1. bare Ru(0001) versus amorphous HfO2 with 6.7 OH per nm², initial uptake of MoO2Cl2 after the inhibitor (dimethylamino)trimethylsilane (100 Pa; a full layer wherever it stays), precursor at 10 Pa: transition-state theory on r2SCAN+rVV10 (no better than guessing on published processes) (remark: this method missed its lab check on sticking probabilities; first steps on ideal surfaces, not a film's selectivity; one patch of a glass that a learned potential made; this approach missed its lab check on selectivity; uptake on Ru(0001) is rough) log10 of the uptake selectivity for Ru(0001) over HfO₂ (ratio of rates) at 250 °C 2.0